Simulation summary

G0W0@ωB97X-D3(BJ)//ωB97X-D3(BJ) run on gaseous GeH2(OH)2, name: dihydroxygermane (remark: not checked against measurements) finished: negative of the energy of occupied level 9 relative to vacuum, counted from the highest, degenerate levels grouped = 31.0 eV